First-principles data

TASK on r2SCAN geometries run on GaSb (F-43m) with Ge on 1.56% of the Ga sites (2.7×10²⁰ cm⁻³), periodic array of neutral dopants, at the undoped r2SCAN+rVV10 lattice, no spin-orbit coupling (remark: not checked against measurements) finished: Fermi level above the conduction band edge (undoped host with as many electrons in rigid bands) = 0.431 eV, density of states at the Fermi level (undoped host with as many electrons in rigid bands) = 2e+21 per eV per cm³
TASK on r2SCAN geometries run on Bi-doped Si3Ge (P-4m2, 3.12% of Ge sites substituted, 3.8×10²⁰ cm⁻³), ordered alloy, periodic array of neutral dopants, at the undoped r2SCAN lattice, no spin-orbit coupling (remark: not checked against measurements) finished: Fermi level above the conduction band edge (undoped host with as many electrons in rigid bands) = 0.347 eV, density of states at the Fermi level (undoped host with as many electrons in rigid bands) = 2.8e+21 per eV per cm³